bare Mo(110) surface, MoCl5 adsorbed on a full inhibitor layer of bis(dimethylamino)dimethylsilane (bound by SiMe2(NMe2)2 → SiC6H17N2* + ½ H2; 2.0 per nm²), 1.54 nm² supercell by r2SCAN+rVV10 (remark: the adsorbed precursor is ionized, so this holds only at about one per cell) → shortest distance from the molecule's Mo to an inhibitor's H 2.69 Å, height of the precursor's Mo above the undisturbed layer's top heavy atom 1.2 Å, net Bader charge of the adsorbed molecule -1.00 e